{"compound": "ordered Mg0.5Zn0.5O", "space_group": "P3m1", "system": "uniaxial [11-20] strain of +3%", "method": "DFT-r2SCAN", "lattice constant a [Å]": 3.256, "lattice constant c [Å]": 5.078, "density [g/cm³]": 4.245, "mean distance to the nearest neighbour [Å]": 1.976, "shortest distance from Mg to its first shell of neighbours [Å]": 1.966, "longest distance from Mg to its first shell of neighbours [Å]": 1.986}